First-principles data

Compound	Symmetry	Case	Method	Result
TiVC₂(101̄0) slab	R3̄m, #166	film 4.3 angstroms in thickness	DFT (PBE)	average nearest-neighbour interatomic distance 1.966 Å; separation of the film's two opposite outermost atomic planes 3.620 Å; minimum nearest-neighbour distance 1.878 Å
ε-GaTe	-	two-dimensional crystal, layer number N = 1	PBE+D3(BJ)	average nearest-neighbour interatomic distance 2.563 Å; thickness between the outermost atoms 5.002 Å; length of lattice vector a 4.084 Å